{"formula": "Fe6AlGe2", "sg": "P-62m", "xc": "DFT (PBEsol)", "DOS near EF (about ±0.2 eV) [states/eV per atom]": 0.840, "near-EF spin polarization [%]": -40.94, "G_Hill [GPa]": 42.59, "aggregate Young's modulus Y (VRH) [GPa]": 118.0, "elastic stiffness constant C11 [GPa]": 250.8, "elastic stiffness constant C12 [GPa]": 141.2}
{"formula": "Cu3BiTe4", "sg": "I-42m", "xc": "DFT (PBEsol)", "DOS near EF (about ±0.2 eV) [states/eV per atom]": 0.557}
{"formula": "MnIr2", "sg": "C2/m", "xc": "r2SCAN+rVV10", "remark": "not the ground state; doubtful", "DOS near EF (about ±0.2 eV) [states/eV per atom]": 0.919}
{"formula": "SrCd2Au2Al2", "sg": "R-3m", "xc": "TPSS", "DOS near EF (about ±0.2 eV) [states/eV per atom]": 0.416}
{"formula": "HfTiSe2Te2", "sg": "P-3m1", "xc": "rMS-RPBEl", "remark": "doubtful", "DOS near EF (about ±0.2 eV) [states/eV per atom]": 0.431}
{"formula": "WGaBr6", "sg": "F-43m", "case": "on the lattice of WGaCl6", "xc": "PBEsol+SOC", "DOS near EF (about ±0.2 eV) [states/eV per atom]": 0.592}
{"formula": "A15 Nb3Ge", "sg": "Pm-3n", "xc": "hybrid DFT (HSE06)", "remark": "doubtful: the average over energy may be far from the value at the Fermi level itself, and can even change the other way", "DOS near EF (about ±0.2 eV) [states/eV per atom]": 0.938}
{"formula": "SnTe", "sg": "P63/mmc", "case": "on the lattice of PbTe", "xc": "vdW-DF-cx", "DOS near EF (about ±0.2 eV) [states/eV per atom]": 0.139}
{"formula": "NiOBr", "sg": "Pmmn", "case": "on the lattice of TiOBr", "xc": "DFT (LDA)", "DOS near EF (about ±0.2 eV) [states/eV per atom]": 0.904, "largest local spin magnetic moment μ_spin [μ_B]": 0.000}
{"formula": "Zr3Pt2Si4", "sg": "C2/m", "case": "+1.5% biaxial strain in the (010) plane, other dimensions held", "xc": "DFT (r2SCAN)", "DOS near EF (about ±0.2 eV) [states/eV per atom]": 0.283, "strain energy [meV/atom]": 8.534, "direction-averaged in-plane stress σip (positive for tension) [GPa]": 5.244}
{"formula": "fluorite-type NiSi2", "xc": "DFT (r2SCAN)", "DOS near EF (about ±0.2 eV) [states/eV per atom]": 0.274, "Fermi velocity averaged over the Fermi surface [10⁵ m/s]": 6.757, "G_Hill [GPa]": 58.97, "aggregate Young's modulus Y (VRH) [GPa]": 157.9, "elastic stiffness constant C11 [GPa]": 206.1, "elastic stiffness constant C12 [GPa]": 141.8}
{"formula": "MgTiAg4", "sg": "Cmmm", "case": "-0.75% uniaxial strain along [100]", "xc": "DFT (r2SCAN)", "DOS near EF (about ±0.2 eV) [states/eV per atom]": 0.436, "strain energy [meV/atom]": 0.434, "stress along the uniaxial loading direction (positive for tension) [GPa]": -1.218}
{"formula": "Ge2HgS2Te", "sg": "P-3m1", "case": "at 4.5 GPa", "xc": "TM", "DOS near EF (about ±0.2 eV) [states/eV per atom]": 0.178}
{"formula": "MnFeGe2", "sg": "P4/mmm", "case": "-2.25% biaxial strain in the (100) plane, other dimensions held", "xc": "DFT (PBEsol)", "DOS near EF (about ±0.2 eV) [states/eV per atom]": 0.728, "Fermi velocity averaged over the Fermi surface [10⁵ m/s]": 3.080, "near-EF spin polarization [%]": -29.02, "largest local spin magnetic moment μ_spin [μ_B]": 0.632, "strain energy [meV/atom]": 19.02, "direction-averaged in-plane stress σip (positive for tension) [GPa]": -11.81}
{"formula": "YPtSn", "sg": "F-43m", "xc": "DFT (PBEsol)", "DOS near EF (about ±0.2 eV) [states/eV per atom]": 1.079, "Fermi velocity averaged over the Fermi surface [10⁵ m/s]": 2.900, "G_Hill [GPa]": 35.26, "aggregate Young's modulus Y (VRH) [GPa]": 95.05, "elastic stiffness constant C11 [GPa]": 166.3, "elastic stiffness constant C12 [GPa]": 73.05}
{"formula": "SrCuZnGe2", "sg": "I-4m2", "xc": "DFT (r2SCAN)", "DOS near EF (about ±0.2 eV) [states/eV per atom]": 0.217, "G_Hill [GPa]": 48.72, "aggregate Young's modulus Y (VRH) [GPa]": 119.5, "elastic stiffness constant C11 [GPa]": 144.7, "elastic stiffness constant C12 [GPa]": 28.31, "elastic stiffness constant C13 [GPa]": 42.96}